[WC] Sn2Cr3Te8 (C2/m): density of states within about 0.4 eV of the Fermi energy = 0.442 states/eV per atom, degree of spin polarisation around E_F = 20.53 %, maximum site-projected spin moment = 3.162 μ_B